Simulation summary

tetragonal BaSr2Ca6 [P42/mnm, tetragonal] | r2SCAN | resistivity times mean free path along worst axis 32.4 ×10⁻¹⁶ Ω m²
Ca2Au9Zn2Sn [C222] | r2SCAN | resistivity times mean free path along worst axis 23.4 ×10⁻¹⁶ Ω m²
RhGe [Pnma] | r2SCAN | resistivity times mean free path along worst axis 31.1 ×10⁻¹⁶ Ω m²
orthorhombic Y3CuS [Pnma, orthorhombic] | r2SCAN | resistivity times mean free path along worst axis 123 ×10⁻¹⁶ Ω m²